surface-bound MoO2 on the (321) facet of molybdenum (cell cross-section 1.11 nm^2) was studied in r²SCAN+rVV10//rev-vdW-DF2 (remark: not checked against measurements), where its adsorption energy per adsorbate averaged over the adlayer, 0.9 per square nanometre, negative if bound equals -8.03 eV, its adsorption energy per adsorbate averaged over the adlayer, 2.7 per square nanometre, negative if bound equals -8.25 eV, its adsorption energy per adsorbate averaged over the adlayer, 3.6 per square nanometre, negative if bound equals -8.14 eV, its adsorption energy per adsorbate averaged over the adlayer, 4.5 per square nanometre, negative if bound equals -7.97 eV, its adsorption energy per adsorbate averaged over the adlayer, 5.4 per square nanometre, negative if bound equals -7.84 eV and its adsorption energy per adsorbate averaged over the adlayer, 8.1 per square nanometre, negative if bound equals -6.97 eV.